DFT results

Within the study of adsorption in HSE06 (starting from r2SCAN's structures), the (001) surface of CuIn2AsTe2 (I-4m2) (remark: at this coverage) is found to have a hybrid-DFT (HSE06) adsorption energy for *H of 1.46 eV.
Within the study of adsorption in HSE06 (starting from r2SCAN's structures), a (10-1)-oriented surface of monoclinic La2IrGa (P2_1/m, No. 11) is found to have a hybrid-DFT (HSE06) adsorption energy for *H of -0.89 eV, a hybrid-DFT (HSE06) adsorption energy for *S of -3.131 eV and a ΔΔE_ads(H − S) from HSE06 hybrid DFT of 2.24 eV.
A (010)-oriented surface of orthorhombic Zr2Ni2Si3 (Cmcm, No. 63) was studied in the study of adsorption in HSE06 (starting from r2SCAN's structures), where its hybrid-DFT (HSE06) adsorption energy for *H equals -0.03 eV, its adsorption energy E_ads of CO calculated with the HSE06 hybrid functional equals -1.214 eV and its atomic hydrogen adsorption energy minus CO adsorption energy with the HSE06 hybrid functional equals 1.19 eV.
Within the study of adsorption in HSE06 (starting from r2SCAN's structures), a (102)-oriented surface of tetragonal TiNbIr2 (P4/mmm, No. 123) is found to have a hybrid-DFT (HSE06) adsorption energy for *H of -0.957 eV.
Within the study of adsorption in HSE06 (starting from r2SCAN+rVV10's structures), a (100)-oriented surface of monoclinic CuAsTe (C2/m, No. 12) is found to have a hybrid-DFT (HSE06) adsorption energy for *H of 0.56 eV, a hybrid-DFT (HSE06) adsorption energy for *Cl of 0.23 eV and a ΔΔE_ads(H − Cl) from HSE06 hybrid DFT of 0.33 eV.
A (10-1)-oriented surface of monoclinic Hf2ZrC2 (C2/m, No. 12) was studied in the study of adsorption in HSE06 (starting from r2SCAN's structures), where its hybrid-DFT (HSE06) adsorption energy for *H equals -0.919 eV.
A (010)-oriented surface of orthorhombic TiW (Cmmm, No. 65) was studied in the study of adsorption in HSE06 (starting from r2SCAN's structures), where its hybrid-DFT (HSE06) adsorption energy for *H equals -1.18 eV.
The (001) surface of Zr2Ti2C3 (C2/m) was studied in the study of adsorption in HSE06 (starting from r2SCAN's structures), where its hybrid-DFT (HSE06) adsorption energy for *H equals -1.50 eV, its hybrid-DFT (HSE06) adsorption energy for *N equals -2.53 eV and its ΔΔE_ads(H − N) from HSE06 hybrid DFT equals 1.03 eV.
A (0001)-oriented surface of rhombohedral Bi2Sn3Te6 (R-3m, No. 166) was studied in the study of adsorption in HSE06 (starting from r2SCAN+rVV10's structures), where its hybrid-DFT (HSE06) adsorption energy for *H equals 1.25 eV.
Within the study of adsorption in HSE06 (starting from r2SCAN+rVV10's structures), a (010)-oriented surface of orthorhombic ordered Sb2Te1.5S1.5 (Pmc2_1, No. 26) is found to have a hybrid-DFT (HSE06) adsorption energy for *H of 0.37 eV.
A (110)-oriented surface of tetragonal Pd2Cu3 (P4/mmm, No. 123) was studied in the study of adsorption in HSE06 (starting from r2SCAN's structures), where its hybrid-DFT (HSE06) adsorption energy for *H equals -0.56 eV, its adsorption energy E_ads of CO calculated with the HSE06 hybrid functional equals -1.569 eV and its atomic hydrogen adsorption energy minus CO adsorption energy with the HSE06 hybrid functional equals 1.00 eV.
A (210)-oriented surface of orthorhombic NbRhP (Pnma, No. 62) was studied in the study of adsorption in HSE06 (starting from r2SCAN's structures), where its hybrid-DFT (HSE06) adsorption energy for *H equals -0.77 eV, its adsorption energy E_ads of CO calculated with the HSE06 hybrid functional equals -1.684 eV and its atomic hydrogen adsorption energy minus CO adsorption energy with the HSE06 hybrid functional equals 0.92 eV.
Within the study of adsorption in HSE06 (starting from r2SCAN's structures), a (100)-oriented surface of cubic BiPdS (P2_13, No. 198) is found to have a hybrid-DFT (HSE06) adsorption energy for *H of 0.03 eV, a hybrid-DFT (HSE06) adsorption energy for *S of 0.30 eV and a ΔΔE_ads(H − S) from HSE06 hybrid DFT of -0.27 eV.
Within the study of adsorption in HSE06 (starting from r2SCAN+rVV10's structures), a (101)-oriented surface of orthorhombic Cs2GeTe4 (Pnma, No. 62) (remark: at this coverage) is found to have a hybrid-DFT (HSE06) adsorption energy for *H of 0.63 eV.
Within the study of adsorption in HSE06 (starting from r2SCAN's structures), a (11-22)-oriented surface of hexagonal Nb5Ge3C (P6_3/mcm, No. 193) is found to have a hybrid-DFT (HSE06) adsorption energy for *H of -0.97 eV, a hybrid-DFT (HSE06) adsorption energy for *N of -1.52 eV and a ΔΔE_ads(H − N) from HSE06 hybrid DFT of 0.55 eV.
Within the study of adsorption in HSE06 (starting from r2SCAN's structures), a (10-12)-oriented surface of trigonal YHf2N3 (P-3m1, No. 164) is found to have a hybrid-DFT (HSE06) adsorption energy for *H of -0.60 eV.